Simulation summary

We ran ωB97M-V/SMD//B3LYP-D4 with no outer waters on [MgBr(H2O)5]⁺(aq) (octahedral, S = 0) and found that its IAO charge on Mg is 1.62 e, its Knizia IAO charge on the ligated Br atom is -0.87 e, its mean IAO fragment charge per aquo ligand is 0.05 e and its maximum hydrogen IAO charge is 0.435 e.